{"formula": "Zr3S5Te", "sg": "P3m1", "case": "uniaxial strain ∥ [11-20]: +1.5%", "xc": "LDA+SOC", "density of states within about 0.2 eV of the Fermi level [states/eV per atom]": 0.210}
{"formula": "CuIr2Ba", "sg": "R3m", "xc": "r2SCAN-L", "calculated band gap [eV]": 0.00}
{"formula": "V2GaC", "sg": "P63/mmc", "case": "+3.6% uniaxial strain along [11-20]", "xc": "HISS", "lowest optical phonon at the zone centre (negative if imaginary) [cm⁻¹]": 105.1}
{"formula": "V2TiC2", "sg": "Immm", "xc": "GAM", "energy of formation [eV per atom]": -0.18}
{"formula": "Ti2Te", "sg": "P6_3/mmc", "xc": "HISS", "remark": "without LO-TO splitting", "top optical phonon [cm⁻¹]": 347}
{"formula": "Al3Cu3Rh2", "sg": "P-62m", "xc": "PBEsol", "energy of formation [eV per atom]": -0.47}
{"formula": "TiRuAl4", "sg": "Amm2", "xc": "r2SCAN+rVV10", "volume [Å³ per atom]": 14.8}
{"formula": "Fe3Cd2Si", "sg": "R-3m", "case": "biaxial ε_∥ = +0.8%, (0001) plane", "xc": "mBEEF", "volume [Å³ per atom]": 14.7}
{"formula": "GaBiF6", "sg": "R-3", "case": "ε_biax = +1% in the (11-20) plane, all other strains zero", "xc": "r²SCAN", "remark": "doubtful: it relaxed to a cell whose proportions differ from the given one's by over 8%; without LO-TO splitting", "top optical phonon [cm⁻¹]": 582}
{"formula": "GaNiO3", "sg": "P6_3/mmc", "case": "biaxial ε_∥ = -0.5%, (11-20) plane", "xc": "SevenNet-0 (machine-learned potential)", "energy relative to the unstrained cell [meV/atom]": 0.196, "mean in-plane stress, positive in tension [GPa]": -0.491}
{"formula": "PbTiBa2O6", "sg": "Fm-3m", "xc": "r²SCAN", "static permittivity": 43.7}
{"formula": "TiAgGa", "sg": "Amm2", "xc": "r²SCAN", "volume [Å³ per atom]": 16.3}